DFT results

According to r2SCAN on r2SCAN+rVV10 geometries, a Si atom (bonded to 2 H and 2 I) of intact adsorbed SiH2I2 on clean Si(100)-p(2×2) with buckled dimers (at a coverage of 0.85/nm²) (remark: at best metastable, as a reacted form is lower) has a Q_Bader of Si (ground state) of 2.30 e.
At the r2SCAN level, a vacancy of O next to interstitial H in alpha-quartz SiO2 (P3221) (charge -1) shows a Si Bader charge (one atom, 1.1 Å from the defect center) of 2.79 e, a Si Bader charge (one atom, 2.1 Å from the defect center) of 2.01 e, an O Bader charge (one atom, 2.2 Å from the defect center) of -1.61 e, an O Bader charge (one atom, 2.3 Å from the defect center) of -1.61 e, an average Bader charge of 2 O atoms 2.7 Å from the defect center of -1.62 e and an O Bader charge (one atom, 3.0 Å from the defect center) of -1.62 e.